Simulation summary

crystal, symmetry, case, method, remark, result
Al4PtRu3, Pmmm, -, GGA-PBEsol, -, "near-Fermi-level density of states (DOS, window half-width ≈ 0.4 eV) 0.534 states/eV per atom"
AlMoNbTi, P4mm, "(110) slab, film thickness 9.2 Å", r²SCAN, -, "near-Fermi-level density of states (DOS, window half-width ≈ 0.2 eV) 0.773 states/eV per atom"
Ru2SrNaO6, Pmc21, "neutral strontium-on-sodium antisite defect, supercell size: 40 atoms, reference: pure elements", GGA-PBEsol, doubtful, energy of formation -3.11 eV
Al6PAs3Sb2, P3m1, "neutral aluminum-site vacancy (site 6 of 6), supercell size: 48 atoms, reference: pure elements", SevenNet-0+D3(BJ) (machine-learned potential), -, energy of formation 1.06 eV